Simulation summary

| Compound | Space group | Case | Method | Remark | Result | experiment |
|---|---|---|---|---|---|---|
| C$_{3}$H$_{5}$NTe$_{2}$ | P$\bar{1}$ | - | PBEsol+D3 | doubtful | hole mass (harmonic mean over directions) 1.644 m_e | - |
| Al$_{3}$B$_{4}$P$_{5}$As$_{2}$ | Imm2 | - | PET-OMAD-S+D3(BJ) (machine-learned potential) | - | lowest optical phonon at the zone centre (negative if imaginary) 68.89 cm⁻¹ | - |
| ε-FeSi | P2$_{1}$3 | (110) plane strained biaxially by -4.5% | r2SCAN | - | energy relative to the unstrained cell 81.92 meV/atom; mean in-plane stress, positive in tension -29.30 GPa | - |
| Ge2Mg2SeTe3 | P3m1 | - | r2SCAN+rVV10 | - | density 4.225 g/cm³; mean distance to the nearest neighbour 2.696 Å; lattice constant a 4.159 Å; lattice constant c 17.20 Å; mean distance from the Mg site to its 3 nearest neighbours 2.594 Å | - |
| In$_{5}$Al$_{3}$N$_{4}$Sb$_{4}$ | R3m | - | HSE06 | - | theoretical band gap 0.0 eV | - |
| vacancy-ordered double perovskite Rb$_{2}$SnCl$_{6}$ | - | - | r2SCAN | - | Poisson's ratio (Hill average) 0.265; longitudinal speed of sound in a polycrystal 2.875 km/s; transverse speed of sound in a polycrystal 1.625 km/s; elastic Debye temperature 175.0 K | - |
| Ba$_{4}$PdCuZn$_{2}$ | P$\bar{6}$m2 | - | rVV10 | - | bulk modulus 18 GPa | - |
| BaSbTe$_{2}$F | C2/m | - | LDA | doubtful: it includes the strain energy of another functional's geometry | formation energy -1.6 eV/atom | - |
| Ta$_{2}$In$_{2}$C | R$\bar{3}$m | - | PET-OMAD-S (machine-learned potential) | - | shear modulus (Hill average) 69.22 GPa; Young's modulus (Hill average) 177.2 GPa; elastic constant C11 218.6 GPa; elastic constant C12 72.15 GPa; elastic constant C13 89.99 GPa; elastic constant C33 277.7 GPa | - |
| chalcopyrite AgAlSe2 | I-42d | -0.8% uniaxial strain along [110] | HSE06 | - | onset of strong absorption (10 per μm) 3.907 eV; reflectance at 589 nm 18.39 %; refractive index at 589 nm 2.502; extinction coefficient at 589 nm 0.000; refractive index at 193 nm 2.456; extinction coefficient at 193 nm 1.633 | unstrained AgAlSe2 (chalcopyrite, I-42d): refractive index 2.47 |
| TiIn$_{2}$AlO$_{6}$ | R3 | (0001) plane strained biaxially by -2% | r2SCAN | - | magnetic moment 0.1 μB/atom | - |
| RuCo$_{4}$NiGa$_{2}$ | R$\bar{3}$m | lattice parameters set to RuCo$_{4}$NiAl$_{2}$ values | PBEsol | - | density of states within about 0.2 eV of the Fermi level 0.837 states/eV per atom; spin polarisation near the Fermi level -44.35 %; largest spin moment on one atom 1.303 μB | - |
| Ba$_{2}$Mo$_{2}$CO$_{5}$ | P4/mmm | - | PBEsol | without LO-TO splitting | highest zone-center phonon 745 cm-1 | - |
| CoMn7B4 | Amm2 | on the lattice of CoNi7B4 | r2SCAN | doubtful | magnetic moment 0.7 μB/atom | - |
| Hf$_{6}$ZrTiN$_{2}$ | P4/mmm | - | SevenNet-l3i5 (machine-learned potential) | without LO-TO splitting | highest zone-center phonon 419 cm-1 | - |
| Sr3V2O8 | R-3m | +1.5% biaxial strain in the (0001) plane | r2SCAN | - | electron effective mass 2.22 m_e | - |